PBEsol run on CuAl₂ (space group I4/mcm), randomly distributed substitutional Ge on Al sites, defect-to-lattice-site ratio 6.2:100, corresponding to 9% of the aluminum positions finished: typical distance from Ge to the nearest Ge = 3.78 Å, typical distance from Ge to the nearest Cu = 2.57 Å, typical distance from Ge to the nearest Al = 2.62 Å, typical distance from Cu to the nearest Cu = 2.42 Å, typical distance from Cu to the nearest Al = 2.54 Å, typical distance from Al to the nearest Al = 2.71 Å